Simulation summary

We ran PBEsol on a (100)-oriented slab of Sc₃PdO (~9 Å thick, indexed on the ordered crystal's axes, outermost Sc replaced by Lu) and found that its avg. NN distance rNN is 2.288 Å, its geometric thickness (center to center of the outermost atoms) is 8.409 Å and its dNN between a substituted site and the rest of the film is 2.238 Å.
When a Cl-on-Se substitution (site 2 of 2) in NaCrSe₂ (R3m, #160) (1 out of 14) is calculated with r2SCAN+rVV10, the calculated widest band gap in the vicinity of the Fermi level is 0.927 eV and the calculated E_gap (HOMO-LUMO) is 0.000 eV.
When neutral Y on the Ir site in Y₂IrIn (P4/mmm, #123) (32 atoms/cell) is calculated with r2SCAN, the average outward breathing displacement of the defect's nearest neighbours is 0.218 Å and the largest host-atom relaxation distance is 0.246 Å.
When LuSc₃CS₃ (Amm2, #38) is calculated with TM (remark: doubtful: it includes the strain energy of another functional's geometry), the alloy formation enthalpy from the Cmmm parent compounds Sc₄CS₃ and Lu₄CS₃ is -3.217 meV atom⁻¹.
We ran PET-OMat-S (machine-learned potential) on Ta substituting for W in WZn6 (Fm-3m) (1 in 4) and found that its substitution energy E_sub is 0.10 eV.
When the (010) surface of La3Ga3Ge (Imm2) (8.8 Å film) is calculated with SevenNet-0 (machine-learned potential), the E_surf is 0.82 J/m².
We ran HSE06+D3(BJ) on Te₂As₂S (C2/m, #12) and found that its average volume per atom is 23.7 Å3/atom.
When the (100) surface of YAgS₂ (P2/m, #10) (19.4 Å thick layer) is calculated with HSE06, the CBM depth below vacuum is 2.47 eV.